Computed values

compound; symmetry; case; theory; remark; result
Ag2 C3 S3; No. 2; -; PET-OMAD-S (machine-learned potential); -; ΔHf 0.13 eV atom⁻¹
I6 K2 Na1 U1; No. 225; -; PBEsol; -; largest local magnetic moment (spin contribution) 2.771 Bohr magnetons
Bi1 Cu2 La1 O4; No. 164; -; r2SCAN; -; "C13 87.29 GPa; C33 203.9 GPa; C44 8.75 GPa; Poisson's ratio (Hill) 0.402; polycrystalline longitudinal sound velocity 4.719 km s⁻¹; S-wave velocity of the polycrystalline material 1.910 km s⁻¹"
Cs2 Cu1 K1 Rb2 Sb2; No. 166; (10-10) biaxial strain, ε = +2%; MACE-MPA-0 (machine-learned potential); -; "E_strained − E_unstrained 2.278 meV per atom; mean in-plane stress (negative in compression) 0.428 GPa"
S5 Se1 Ti1 Zr2; No. 8; under biaxial strain of -2.25% in the (001) plane, other dimensions fixed; rev-vdW-DF2; -; "onset energy of strong light absorption (abs. coeff. 10/μm) 1.112 eV; reflectance at 589 nm 44.15 %; n at 589 nm 3.360; Im(ñ) at 589 nm 2.249; n at 193 nm 1.672; Im(ñ) at 193 nm 2.011"
CaMn2As2; P4/nmm; -; r2SCAN; "not the ground state; doubtful"; Im(ñ) at 589 nm 1.948
B3 N2 P1; No. 42; at p = 3 GPa; r2SCAN+D3(BJ); -; "onset energy of strong light absorption (abs. coeff. 10/μm) 2.477 eV; reflectance at 589 nm 27.37 %; n at 589 nm 3.194; Im(ñ) at 589 nm 0.014; n at 193 nm 1.688; Im(ñ) at 193 nm 0.937"
AgCuIn4; C2/m; -; r2SCAN; -; density of electronic states g(E) within roughly 0.2 eV on either side of the Fermi level 0.354 states/eV per atom
In3 N7 Sc4; No. 139; I4/mmm configuration, 19% heteroatomic pairs; TPSS; doubtful: it includes the strain energy of another functional's geometry; ΔHf -1.04 eV atom⁻¹
Cu2 Pt1 Sc1; No. 123; -; PBEsol; without LO-TO splitting; highest optical phonon frequency at Γ 253 cm^-1
ordered W0.75Mo0.25N; No. 43; -; PET-OMAD-S (machine-learned potential); -; ΔHf -0.36 eV atom⁻¹
Al2 Ba1 O6 Sn1; No. 123; -; SevenNet-0 (machine-learned potential); -; "C44 41.64 GPa; Poisson's ratio (Hill) 0.419"
Pt2S2SeTe; P1; P1 order with 58% unlike pairs; rev-vdW-DF2; -; "density of electronic states g(E) within roughly 0.4 eV on either side of the Fermi level 0.272 states/eV per atom; total energy with respect to the Cm configuration with 46% unlike-atom pairs -5.105 meV per atom"
Fe1 Ga5; No. 140; -; PET-OMat-S (machine-learned potential); -; "C44 21.73 GPa; Poisson's ratio (Hill) 0.305; polycrystalline longitudinal sound velocity 4.286 km s⁻¹; S-wave velocity of the polycrystalline material 2.268 km s⁻¹; elastic-constant Debye temperature TD 297.8 K"
MgCd5ZnTe7; R3m; +2% uniaxial strain along [11-20]; r2SCAN; -; computed electronic band gap 1.19 eV
Ta2Au; C2/m; -; r2SCAN-L; -; computed electronic band gap 0.00 eV